{"compound": "Ra(OH)Br·2H₂O", "space_group": "P4/nmm", "method": "r2SCAN+rVV10", "CBM effective mass [m0]": 0.36}